First-principles data

Calculations on trigonal Sn2Te3 (P-3m1) with optB86b-vdW yield a cell volume per atom of 31.8 Å³ per atom.